DFT results

Crystal  Case  Theory  Remark  Result
amorphous phase of In-Ga-Zn-O with 3:2:1 cation stoichiometry  O atom (neighbours Ga at 1.82 Å (which has 4 O), Zn at 1.95 Å (4 O), In at 2.10 Å (6 O); 3.83 Å from the defect) at an O vacancy holding one H (charge -1; as H on metal; the missing O was bonded to 1 In and 2 Ga; nearest metals Ga at 1.8 Å, In at 2.4 Å, Ga at 2.8 Å, In at 3.4 Å and Ga at 3.5 Å)  LAK on r²SCAN geometries  such values missed their lab check; a learned potential made the glass; it may ionize in a larger cell; metals trap two of the electrons, and in HSE06 such forms are almost never as stable as charge +1  oxygen-17 quadrupolar coupling C_Q 4.29 MHz; EFG tensor asymmetry 0.48
the aqueous cleavage of the Si-As bond of SiH2(OH)-AsH2 (a cluster model of arsenic-doped silicon) by HF2⁻ with NH4⁺  3 further explicit waters, etchant at 1 mol/L, its parts already together, associative path  ωB97M-V/SMD//B3LYP-D4  this method missed its lab check  Gibbs energy of activation at 25 °C taken as the largest increase from the reactants or any preceding minimum 51.5 kJ/mol; log10(k_Eyring/s⁻¹) per bond at 25 °C with 1 mol/L pre-associated etchant 3.8